Formula & System & Method & Remark & Infrared band strength per cell for out-of-plane polarisation [km/mol] \\
\hline
α-cristobalite SiO2(101) with 4.9 single silanols per nm² & band of the wag of NH2 bonded to Mo (one mode per cell) at the reacting site after the step O-MoOCl3* + NH3 → O-MoOCl2(NH2)* + HCl (earlier: MoOCl4 binds at O-H and loses Cl as HCl), 1.6 nm² cell & r2SCAN+rVV10 & not checked against measurements; the product may have lower forms & 0.2 \\